{"compound": "amorphous SiO2", "system": "reaction Si-O + H2O → Si-OH + H-O of one molecule with one Si-O bond, at one 1.63 Å bond picked as typical, with the attacked Si bonded to 4 O, and the leaving O to 2 Si at an angle of 126° to the bond", "method": "PBE0-D3(BJ) on r²SCAN+rVV10 geometries", "remark": "barely checked against measurements; a learned potential made the glass; probably about 0.2 eV too low, to judge by coupled cluster on molecules", "ΔE‡ (relative to the separated gas molecule and glass) [eV]": 1.41, "ΔE‡ relative to the molecule's lowest minimum beside the bond [eV]": 1.78}
{"compound": "bare Ru(0001)", "system": "reaction HfCl4 → HfCl4* (between the inhibitors) at a full inhibitor layer of butanal (bound by butanal → C4H7O* + ½ H2; 3.8 per nm²), 1.57 nm² cell", "method": "r²SCAN+rVV10", "remark": "not checked against measurements; the inhibitors move aside, over an unknown barrier; the top may be a constrained point on the way into the layer", "ETS − E(separated reactants) [eV]": -0.30, "energy barrier with respect to the adsorbed state [eV]": 0.18}
{"compound": "clean Mo(110) surface", "system": "reaction GaMe3 → C3H8Ga* + H* (by C-H scission; GaMe3 = trimethylgallium) at a full inhibitor layer of butanethiol (bound by BuSH → C4H9S* + ½ H2; 5.9 per nm²), less one molecule per cell,, supercell area of 1.54 nm²", "method": "r²SCAN+rVV10", "remark": "not checked against measurements; the top may be a constrained point on the way into the layer", "ETS − E(separated reactants) [eV]": 0.58, "change in transition-state energy on inhibition, inhibited minus uninhibited, most favourable site on each surface [eV]": 2.08}
{"compound": "clean W(110) surface", "system": "reaction SiH3(NiPr2) → SiH2(NiPr2)* + H* (SiH3(NiPr2) = (diisopropylamino)silane) at a full inhibitor layer of butanethiol (bound by BuSH → C4H9* + S* + ½ H2; 2.7 per nm²), supercell area of 1.48 nm²", "method": "rev-vdW-DF2//r²SCAN+rVV10", "remark": "not checked against measurements; a higher saddle may lie on the way; the inhibitors move aside, over an unknown barrier", "ETS − E(separated reactants) [eV]": -1.14, "energy barrier with respect to the adsorbed state [eV]": 0.05}
{"compound": "amorphous Si3N4 film surface with NH2 and NH site densities of 4.3 and 4.3 nm⁻², respectively", "system": "reaction hexyne → C6H10* (in which the surface's Si-N bond parts; hexyne = 3-hexyne), supercell area of 1.16 nm²", "method": "HSE06-D3(BJ)//r²SCAN+rVV10", "remark": "r2SCAN+rVV10 missed its lab check on barriers; its edge-sharing tetrahedra may be unusually reactive; one patch of a glass that a learned potential made; the reference surface relaxed to a lower form; the slab has a lower form; the surface rearranged as it relaxed", "ETS − E(separated reactants) [eV]": 1.26}
{"compound": "bare Cu(111)", "system": "reaction [C5H7O2]* + Zr(NMe2)4 → NMe2* + [C5H7O2]Zr(NMe2)3* (Zr(NMe2)4 = tetrakis(dimethylamido)zirconium) at a full inhibitor layer of acetylacetone (enol) (bound by Hacac → C5H7O2* + ½ H2; 2.7 per nm²), less one molecule per cell,, 1.48 nm² cell", "method": "r²SCAN+rVV10", "remark": "not checked against measurements; from a constrained structure, not a true saddle", "ETS − E(separated reactants) [eV]": -1.36}
{"compound": "amorphous TiO2 with 4.1×10¹⁴ OH/cm²", "system": "reaction O-H* + Ti(NMe2)4 → O-Ti(NMe2)3* + HNMe2 (Ti(NMe2)4 = tetrakis(dimethylamido)titanium) at a full inhibitor layer of bis(dimethylamino)dimethylsilane (bound by SiMe2(NMe2)2 + H* → SiC4H12N* + C2H7N; 2.0 per nm²), supercell area of 1.46 nm²", "method": "HSE06-D3(BJ)//r²SCAN+rVV10", "remark": "not checked against measurements; one patch of a glass that a learned potential made", "ETS − E(separated reactants) [eV]": -0.47, "energy barrier with respect to the adsorbed state [eV]": 0.52, "energy change of reaction from isolated reactants to adsorbed products [eV]": -0.71, "overall energy change of reaction from isolated reactants to isolated products [eV]": -1.01}
{"compound": "amorphous SiC:H dielectric whose H atomic fraction is 42% (represented by Si40C44H60)", "system": "reaction Si-CH3 + H2O → Si-OH + CH4 of one molecule with one Si-CH3 bond, at one 1.89 Å bond picked for a low product, with the attacked Si bonded to 3 C and 1 Si, and the leaving C to 3 H and 1 Si at angles of 107°, 107° and 119° to the bond", "method": "PBE0-D3(BJ) on r²SCAN+rVV10 geometries", "remark": "barely checked against measurements; the glass is a bond-switching model; probably about 0.2 eV too low, to judge by coupled cluster on molecules", "ΔE‡ (relative to the separated gas molecule and glass) [eV]": 1.96, "ΔE‡ relative to the molecule's lowest minimum beside the bond [eV]": 1.49}